{"compound": "WSe2, 6 layers, stacking AbA BcB AbA BcB CaC BcB", "system": "atomic planes listed from the bottom, A/B/C for anions and a/b/c for cations", "method": "r²SCAN+rVV10", "remark": "not checked against measurements", "interlayer binding energy Eb per interface [meV Å⁻²]": 21.93}